{"compound": "TlCdBr3", "space_group": "Pnma", "system": "(101) slab, Br termination above Tl", "method": "r²SCAN+rVV10", "mean of the two principal surface stresses (tension positive) [N/m]": 0.2}
{"compound": "SrGaSn", "space_group": "P63/mmc", "system": "(10-10) slab, 0.5 Sr (out of 2 Sr) termination above Ga (out of GaSn), Sn (out of GaSn), 1.5 Sr (out of 2 Sr) and GaSn", "method": "r2SCAN", "mean of the two principal surface stresses (tension positive) [N/m]": 0.9}
{"compound": "β-gallia", "system": "C interstitial migration, q = +4", "method": "RPA+ on r²SCAN's orbitals", "remark": "this method missed its lab check", "activation energy for migration along [0 1 0] [eV]": 1.44}
{"compound": "Er2HfS5", "space_group": "Pnma", "system": "Nb_Hf, in the growth that favours it most", "method": "r²SCAN with HSE06 band edges", "formation energy for E_F in the middle of the band gap [eV]": 0.44}